1. Cs2TlRhF6 (space group Fm-3m): r²SCAN cell volume per atom 19.6 Å³ per atom
2. K4ThSe4 (space group C2/m): r2SCAN+rVV10 cell volume per atom 36.4 Å³ per atom
3. LaGdV2O8 (space group I-4m2): r²SCAN cell volume per atom 14.5 Å³ per atom
4. V5Cr4Mn (space group P4/mmm): r²SCAN cell volume per atom 12.7 Å³ per atom
5. YMgZr2Ir4 (space group R-3m): r²SCAN cell volume per atom 17.7 Å³ per atom
6. ZnSc4Se3 (space group Cmmm): r²SCAN cell volume per atom 20.4 Å³ per atom
7. Sc2W2C3 (space group C2/m): r²SCAN cell volume per atom 13.0 Å³ per atom
8. Bi2W3O10(TeO3)2 (space group C2/c): r²SCAN cell volume per atom 13.9 Å³ per atom
9. La2Rh2Cu (space group Immm): r²SCAN cell volume per atom 21.2 Å³ per atom
10. Ba2MgAu6Si (space group R-3m): r²SCAN cell volume per atom 24.5 Å³ per atom
11. Ba2RhPd3Ge4 (space group P-4m2): r²SCAN cell volume per atom 21.0 Å³ per atom
12. Na4Sc3PaTe8 (space group R-3m): r2SCAN+rVV10 cell volume per atom 29.4 Å³ per atom
13. RhAu5Zn8 (space group I-4): r²SCAN cell volume per atom 16.1 Å³ per atom
14. Mg3Cu4Al2 (space group C2/m): r²SCAN cell volume per atom 14.9 Å³ per atom
15. RbKZn2BiAs (space group P3m1): r2SCAN+rVV10 cell volume per atom 30.4 Å³ per atom
16. Ti2Fe5SiB2 (space group P4/mbm): r²SCAN cell volume per atom 10.2 Å³ per atom